Calculated properties

Within DFT (r2SCAN), SrNiAs2 in Cmcm is found to have a colour CIELAB (L*) of 73, a colour CIELAB (a*) of 2, a colour CIELAB (b*) of 8 and a colour CIELAB (C*) of 8.